{"compound": "V3W", "space_group": "#123", "system": "point defect Nb_W, 1 in 8", "method": "DFT-LDA", "density of states within about 0.4 eV of the Fermi level [states/eV per atom]": 1.372}
{"compound": "NbW3Mo8", "space_group": "#65", "system": "vanadium substitutional on molybdenum (next to 6 Mo and 2 Nb), 4.17% V", "method": "HISS", "remark": "doubtful", "density of states within about 0.4 eV of the Fermi level [states/eV per atom]": 0.372}
{"compound": "η-Nb3Cr3C", "system": "vanadium substitutional on chromium (6-fold site), 1 in 12", "method": "GGA-PBEsol", "remark": "doubtful: the average over energy may be far from the value at the Fermi level itself, and can even change the other way", "density of states within about 0.4 eV of the Fermi level [states/eV per atom]": 0.770}
{"compound": "La2Pt3HfGe4", "space_group": "#21", "system": "point defect Sb_Ge (site 1 of 3), 1 in 12", "method": "r²SCAN", "density of states within about 0.4 eV of the Fermi level [states/eV per atom]": 0.340}
{"compound": "MnP-type PdSi", "method": "HSE12s", "density of states within about 0.4 eV of the Fermi level [states/eV per atom]": 0.225}
{"compound": "GeSi7C7Sn", "space_group": "#160", "system": "point defect As_C (site 4 of 7), 14.3% As", "method": "GGA-PBEsol", "density of states within about 0.4 eV of the Fermi level [states/eV per atom]": 0.183}
{"compound": "Ta2TiSi3C6", "space_group": "#156", "method": "DFT-LDA", "density of states within about 0.4 eV of the Fermi level [states/eV per atom]": 0.315}
{"compound": "Rh2PdAl3", "space_group": "P4/mmm", "system": "Hg substituting for Al (8-fold site), 16.7% Hg", "method": "WC", "density of states within about 0.4 eV of the Fermi level [states/eV per atom]": 0.318}
{"compound": "Ta5Pd", "space_group": "#123", "method": "r²SCAN", "density of states within about 0.4 eV of the Fermi level [states/eV per atom]": 0.925}
{"compound": "Pt2B", "space_group": "#194", "method": "r2SCAN+SOC", "density of states within about 0.4 eV of the Fermi level [states/eV per atom]": 0.480}
{"compound": "Au2GaSn2", "space_group": "Cmc21", "system": "In substituting for Ga, 1 in 6", "method": "r2SCAN+D3(BJ)", "density of states within about 0.4 eV of the Fermi level [states/eV per atom]": 0.271}
{"compound": "Y2ZnAl3", "space_group": "Fmmm", "method": "AM05", "density of states within about 0.4 eV of the Fermi level [states/eV per atom]": 0.515}
{"compound": "ordered ZrCuSiAs0.5P0.5", "space_group": "#99", "system": "neutral point defect Cu_i, 32-atom cell", "method": "HSE", "density of states within about 0.4 eV of the Fermi level [states/eV per atom]": 0.178}
{"compound": "Sc2SbSe", "space_group": "#62", "method": "GGA-PBEsol", "density of states within about 0.4 eV of the Fermi level [states/eV per atom]": 0.502}
{"compound": "Nb2AlC MAX phase", "system": "point defect Y_Nb, 1 in 16", "method": "HSE12s", "density of states within about 0.4 eV of the Fermi level [states/eV per atom]": 0.293}
{"compound": "V3Pd2", "space_group": "I4/mmm", "system": "neutral C interstitial, 25-atom cell", "method": "r²SCAN", "density of states within about 0.4 eV of the Fermi level [states/eV per atom]": 0.829}
{"compound": "infinite-layer CaCuO2", "system": "point defect Sn_Cu, 12.5% Sn", "method": "r²SCAN", "density of states within about 0.4 eV of the Fermi level [states/eV per atom]": 0.112}
{"compound": "LaPtSn2", "space_group": "#11", "system": "point defect Zr_La (15-fold site), 1 in 8", "method": "vdW-DF-cx", "density of states within about 0.4 eV of the Fermi level [states/eV per atom]": 0.387}
{"compound": "MgIn12Sn3", "space_group": "#123", "system": "neutral point defect Va_In (site 2 of 5), 32-atom cell", "method": "GGA-PBEsol", "density of states within about 0.4 eV of the Fermi level [states/eV per atom]": 0.456}
{"compound": "Hf2Ti2BiSb", "space_group": "#107", "system": "point defect Cd_Sb, 1 in 5", "method": "r2SCAN-L", "density of states within about 0.4 eV of the Fermi level [states/eV per atom]": 0.727}
{"compound": "Cu3SbTe4", "space_group": "Pmn21", "system": "Bi substituting for Sb, 1 in 4", "method": "SCAN+rVV10", "density of states within about 0.4 eV of the Fermi level [states/eV per atom]": 0.428}
{"compound": "CaYSc2Se4", "space_group": "#10", "method": "HSE", "density of states within about 0.4 eV of the Fermi level [states/eV per atom]": 0.407}
{"compound": "Li3Tl", "space_group": "#225", "system": "point defect Cd_Tl, 1 in 8", "method": "HSE", "density of states within about 0.4 eV of the Fermi level [states/eV per atom]": 0.333}
{"compound": "Ba3MgAg3", "space_group": "#2", "system": "neutral point defect Va_Ba (7-fold site), 28-atom cell", "method": "r2SCAN+SOC", "density of states within about 0.4 eV of the Fermi level [states/eV per atom]": 0.666}